{"compound": "ordered Ta0.5Nb0.5C", "space_group": "C2/m, no. 12", "method": "SevenNet-l3i5 (machine-learned potential)", "shear modulus (Hill average) [GPa]": 162.0, "Young's modulus (Hill average) [GPa]": 414.1, "Poisson's ratio (Hill average)": 0.278, "longitudinal speed of sound in a polycrystal [km/s]": 6.952, "transverse speed of sound in a polycrystal [km/s]": 3.855, "elastic Debye temperature [K]": 569.0}